Simulation summary

* GeSe in the amorphous state, reaction Ge-Ge + NH3 → Ge-NH2 + H-Ge of one molecule with one Ge-Ge bond, d(Ge–Ge) = 2.6 Å for a single typical bond, attacked Ge: 3 Se, 1 Ge, leaving Ge: 2 Se, 1 Ge, at 94/103° to the bond: rev-vdW-DF2 on r2SCAN+rVV10 geometries (remark: not checked against measurements; a learned potential made the glass; other bonds change too) insertion energy of the intact molecule from the gas phase to a site beside the bond in the empty glass 0.37 eV
* clean (111) surface of platinum, Cl atom (bonded to 3 Pt of the surface) of the adsorbed product of the step SiCl4 → SiCl3* + Cl*, surface concentration Γ = 0.94 nm⁻²: r2SCAN ΔSCF on r2SCAN+rVV10 geometries (remark: its lab check passed, but had no case like this; the program warned about the relaxation's electronic state; the product may have lower forms) Cl 2p3/2 BE (vs. EF, one-point calibration to experiment) 198.42 eV
* F(ads) on the Mo (111) facet, 3 F* per cell, areal density 5.8 nm⁻², weakest-binding F at its minimum-energy site, other F* staying adsorbed: rev-vdW-DF2 (remark: metastable, as a structure with another adatom moved lies lower) maximum host-atom displacement induced by all F atoms in the cell 0.09 Å, total strain energy of the substrate in the simulation cell, arising from all its F atoms 0.25 eV
* cubic nickel (space group Fm-3m), freestanding 1-nm-thick (111)-oriented thin film, at 300 K, for charge transport in the [10-1] direction in a slab of 5 atomic planes: RPBE on rescaled PBEsol geometries (remark: not checked against measurements) ballistic conductance per unit width 20.7 G₀/nm, area-normalized ballistic conductance 1.56 ×10¹⁵ S/m², area-normalized ballistic conductance relative to bulk 0.896, conductivity relative to bulk at the same constant relaxation time 0.881, G↑/(G↑ + G↓) in the ballistic limit (↑ = majority spin) 33 %